DFT results

Within LAK ΔSCF on r²SCAN geometries, an O atom (neighbours Ga at 1.84 Å (which has 4 O), Zn at 1.95 Å (4 O), Ga at 1.98 Å (5 O)) in amorphous mixed oxide of indium, gallium and zinc in the atomic proportions 1:2:1 (quenched structure 4, no defects) (remark: not checked against measurements; a learned potential made the glass) is found to have a core-level O 1s binding-energy shift (relative to its element's mean in the defect-free film) of -0.05 eV.
Within LAK ΔSCF on r²SCAN geometries, an O atom (of a hydroxyl; neighbours Ga at 1.90 Å (which has 4 O), Ga at 2.03 Å (5 O); H at 0.978 Å; 0.98 Å from the defect) at interstitial H (charge +1; as a hydroxyl; nearest metals Ga at 2.3 Å, Ga at 2.4 Å, In at 2.6 Å, Ga at 3.0 Å and Ga at 3.0 Å) in amorphous InGaZnO4 generated with a cooling rate of 3 K/ps (remark: a learned potential made the glass; without the cell's charged background, about 0.2 eV higher per unit of positive charge) is found to have a core-level O 1s binding-energy shift (relative to its element's mean in the defect-free film) of 1.47 eV.
An O atom (bonded to 3 Hf at 2.06 to 2.12 Å; 1.5 Å from the defect's centre; 5.9 Å into the amorphous HfO2 from the interface) at interstitial H (charge +1; 4.7 Å into the amorphous HfO2 from the interface) in a stack of amorphous Al2O3 with an amorphous HfO2 overlayer was studied in r²SCAN ΔSCF on HSE06 geometries (remark: atoms' shifts narrowly missed their lab check; one small model of the interface), where its core-level O 1s binding-energy shift (relative to the mean line inside the amorphous HfO2 without the defect) equals 0.29 eV.
Within HSE06 ΔSCF on r²SCAN+rVV10 geometries, an O atom (in a molecule with no bond to the surface; bonded to C and Si; accepting an H bond from O; one of 2 alike) of intact adsorbed SiPh(OMe)3 on a-SiO2 (4.1 OH/nm²) (surface coverage 0.69 nm⁻²) (remark: not checked against measurements; one small patch, and a learned potential made the glass; the surface is metastable, as it has a lower form) is found to have a core-level O 1s binding-energy shift (relative to O bonded to C and Si in gaseous SiPh(OMe)3) of 0.47 eV.
Within HSE06 ΔSCF on r²SCAN geometries, an O atom (neighbours Zn at 1.97 Å (which has 4 O), Zn at 2.03 Å (4 O), In at 2.20 Å (5 O), In at 2.23 Å (6 O); 2.71 Å from the defect) at interstitial H (charge -1; as H on metal; nearest metals In at 1.9 Å, In at 2.0 Å, Zn at 3.1 Å, Zn at 3.3 Å and Zn at 3.5 Å) in amorphous mixed oxide of indium, gallium and zinc in the atomic proportions 2:1:2 (remark: not checked against measurements; a learned potential made the glass; usually not the lowest form at this charge; includes a lasting rearrangement of the glass; without the cell's charged background, about 0.2 eV higher per unit of positive charge) is found to have a core-level O 1s binding-energy shift (relative to its element's mean in the defect-free film) of -0.38 eV.
Within PBEsol ΔSCF on HSE06 geometries, an O atom (bonded to 1 H at 0.98 Å, 1 Zn at 1.99 Å and 1 In at 2.15 Å; bonded to the added H; 1.5 Å into the amorphous In3GaZn2O8 from the interface) at an O vacancy with added 2 H (charge +4; 2.0 Å into the amorphous In3GaZn2O8 from the interface) in a stack of amorphous In3GaZn2O8 with an amorphous Al2O3 overlayer (remark: atoms' shifts narrowly missed their lab check; one small model of the interface; includes a wider rearrangement of the stack; the passivant doesn't stay bonded at the defect; a final state kept from drawing electrons into an empty level) is found to have a core-level O 1s binding-energy shift (relative to the same atom without the defect) of 2.35 eV, an initial-state part of the O 1s shift (relative to the same atom without the defect) of 1.58 eV and a final-state (screening) part of the O 1s shift (relative to the same atom without the defect) of 0.77 eV.
Within RPBE ΔSCF on r²SCAN+rVV10 geometries, an O atom (in O2Ru; bonded to Ru) of reacted RuO4 (split into O2Ru (on Ru) and 2 × O (on Ru)) on bare Ru(0001) (coverage 0.99 per nm²) (remark: not checked against measurements; other products may be lower) is found to have a core-level O 1s binding-energy shift (relative to O bonded to Ru in gaseous RuO4, after adding the adsorbate-free surface's work function) of -4.93 eV.
A Rh substitutional on Al in alpha-Al2O3 in R-3c (charge 0, atom: O with 3 Al at 1.85 to 2.01 Å and 1 Rh at 2.02 Å, 2.0 Å from the defect) was studied in r²SCAN ΔSCF (remark: such values missed their lab check), where its core-level O 1s binding-energy shift (relative to the perfect crystal) equals 0.08 eV, its initial-state part of the O 1s shift (relative to the perfect crystal) equals 0.56 eV and its final-state (screening) part of the O 1s shift (relative to the perfect crystal) equals -0.48 eV.
An O atom (neighbours Zn at 1.90 Å (which has 4 O), Zn at 1.97 Å (4 O), Zn at 1.98 Å (3 O), Zn at 1.99 Å (5 O); 3.06 Å from the defect) at an O vacancy holding one H (charge +1; as H on metal; the missing O was bonded to 4 Zn; nearest metals Zn at 2.0 Å, Zn at 2.0 Å, Zn at 2.0 Å, Zn at 3.0 Å and Zn at 3.4 Å) in amorphous mixed oxide of indium, gallium and zinc in the atomic proportions 1:1:4 was studied in LAK ΔSCF on r²SCAN geometries (remark: not checked against measurements; a learned potential made the glass; without the cell's charged background, about 0.2 eV higher per unit of positive charge), where its core-level O 1s binding-energy shift (relative to its element's mean in the defect-free film) equals 0.48 eV.
Within HSE06 ΔSCF, an O atom (bonded to 4 Hf at 2.08 to 2.24 Å; 4.0 Å into the amorphous HfO2 from the interface) in a stack of HfO2 on InP(001) with In termination (remark: atoms' shifts narrowly missed their lab check; one small model of the interface) is found to have a core-level O 1s binding-energy shift (relative to the mean line inside the amorphous HfO2) of 0.40 eV.
An O atom (neighbours Ga at 1.80 Å (which has 5 O), Zn at 2.03 Å (5 O), In at 2.11 Å (6 O)) in amorphous mixed oxide of indium, gallium and zinc in the atomic proportions 3:2:1 (quenched structure 2, no defects) was studied in LAK ΔSCF on r²SCAN geometries (remark: not checked against measurements; a learned potential made the glass), where its core-level O 1s binding-energy shift (relative to its element's mean in the defect-free film) equals -0.76 eV.
An O atom (bonded to H and C) of intact adsorbed CF3COOH on adsorbate-free Cu(111) (surface coverage 1.14 nm⁻²) was studied in r²SCAN ΔSCF on r²SCAN+rVV10 geometries (remark: not checked against measurements), where its core-level O 1s binding-energy shift (relative to O bonded to H and C in gaseous CF3COOH, after adding the adsorbate-free surface's work function) equals -2.84 eV, its initial-state part of the O 1s shift (relative to O bonded to H and C in gaseous CF3COOH, after adding the adsorbate-free surface's work function) equals 0.41 eV and its final-state (screening) part of the O 1s shift (relative to O bonded to H and C in gaseous CF3COOH, after adding the adsorbate-free surface's work function) equals -3.25 eV.
Within r²SCAN ΔSCF, Au on Hf's site in monoclinic HfO2 in P21/c (charge -3, atom: O with 2 Hf at 1.99 to 2.17 Å, 1 Au at 2.01 Å and 2 O at 2.42 to 2.58 Å, 2.0 Å from the defect) (remark: such values missed their lab check) is found to have a core-level O 1s binding-energy shift (relative to the same site in the perfect crystal) of -0.67 eV, a core-level O 1s binding-energy shift (relative to the mean over O's sites in the perfect crystal) of -0.91 eV, an initial-state part of the O 1s shift (relative to the same site in the perfect crystal) of -0.39 eV and a final-state (screening) part of the O 1s shift (relative to the same site in the perfect crystal) of -0.28 eV.
An O atom (in CH3O; bonded to C, and to 3 Mo of the surface) of the adsorbed product of the step MeOH → OMe* + H* (MeOH dissociates at a bond to H) on O(2×1)/Mo(110) with threefold-hollow adsorption at θ_O = 0.5 (surface coverage 0.89 nm⁻²) was studied in RPBE ΔSCF on r²SCAN+rVV10 geometries (remark: not checked against measurements; the product may have lower forms), where its core-level O 1s binding-energy shift (relative to O bonded to H and C in gaseous MeOH, after adding the adsorbate-free surface's work function) equals -2.20 eV.
Within r²SCAN ΔSCF, a hydroxyl's O at interstitial H (charge -1; with two electrons trapped on metals) in a-In-Ga-O (cation ratio In:Ga = 3:1) (remark: a learned potential made the glass; without the cell's charged background, about 0.2 eV higher per unit of positive charge; most sites may ionize in a larger cell; some sites aren't minima in HSE06; some sites include a lasting rearrangement of the glass; most sites are probably less stable than at charge +1) is found to have a core-level O 1s binding-energy shift (relative to its element's mean in the defect-free film, mean over 15 sites) of 1.05 eV, a core-level O 1s binding-energy shift (relative to its element's mean in the defect-free film, lowest of 15 sites) of 0.38 eV, a core-level O 1s binding-energy shift (relative to its element's mean in the defect-free film, highest of 15 sites) of 2.00 eV, a core-level O 1s binding-energy shift (relative to its element's mean in the defect-free film, mean over the 6 sites where it's bonded to 2 In) of 0.82 eV and a core-level O 1s binding-energy shift (relative to its element's mean in the defect-free film, mean over the 5 sites where it's bonded to 3 In) of 1.07 eV.
Within LAK ΔSCF on r²SCAN geometries, a random atom in amorphous In-Ga oxide (In:Ga = 2:1) (defect-free) (remark: not checked against measurements; a learned potential made the glass) is found to have a core-level O 1s binding-energy shift (relative to its element's mean in the defect-free film, mean over the 3 sites where it's bonded to 2 In and 1 Ga) of -0.31 eV, a core-level O 1s binding-energy shift (relative to its element's mean in the defect-free film, mean over the 6 sites where it's bonded to 2 In and 2 Ga) of 0.61 eV and a core-level O 1s binding-energy shift (relative to its element's mean in the defect-free film, mean over the 3 sites where it's bonded to 4 In) of -0.37 eV.
An O atom (in C6H18N3O3Zr; bonded to C and O) of the adsorbed product of the step O-Zr(NMe2)3* + O3 → O-Zr(NMe2)2(NMeCH2-OOOH)* (earlier: Zr(NMe2)4 binds at O-H and loses NMe2 as HNMe2) on hydroxylated m-ZrO2(-111) at a bridging OH coverage of 4.5 nm⁻² (surface coverage 0.75 nm⁻²) was studied in PBEsol ΔSCF on r²SCAN+rVV10 geometries (remark: not checked against measurements; the product may have lower forms; less sure, as electrons probably drifted into a level that the hole pulls down), where its core-level O 1s binding-energy shift (relative to O bonded to O in gaseous O3) equals -3.50 eV.
Within HSE06 ΔSCF on r²SCAN geometries, an Au substitutional on Ga in β-Ga2O3 in C2/m (charge 0, on the Ga site with 6 O at 1.94 to 2.07 Å, atom: O with 2 Ga at 1.86 to 1.98 Å and 1 Au at 2.02 Å, 2.0 Å from the defect) (remark: such values missed their lab check) is found to have a core-level O 1s binding-energy shift (relative to the same site in the perfect crystal) of 0.30 eV and a core-level O 1s binding-energy shift (relative to the mean over O's sites in the perfect crystal) of 0.07 eV.
Within r²SCAN ΔSCF on HSE06 geometries, an O atom (bonded to 2 Si at 1.62 Å with an angle of 139°; 5.4 Å into the amorphous SiO2 from the interface) in a stack of atomistic model 2 of SiO2 on the (001) surface of silicon (remark: atoms' shifts narrowly missed their lab check; one small model of the interface) is found to have a core-level O 1s binding-energy shift (relative to the mean line inside the amorphous SiO2) of 0.07 eV.
Within r²SCAN ΔSCF, an O atom (neighbours Ga at 1.81 Å (which has 3 O), Ga at 1.90 Å (4 O), Zn at 2.09 Å (4 O); 2.7 Å from the defect) at an O vacancy (charge +2; the missing O was bonded to 2 Ga and 1 Zn; nearest metals Ga at 2.3 Å, Zn at 2.7 Å, Ga at 3.2 Å, Ga at 3.4 Å and Zn at 3.5 Å) in amorphous In-Ga-Zn oxide (In:Ga:Zn = 1:3:2) (remark: not checked against measurements; a learned potential made the glass; without the cell's charged background, about 0.2 eV higher per unit of positive charge) is found to have a core-level O 1s binding-energy shift (relative to its element's mean in the defect-free film) of 0.53 eV.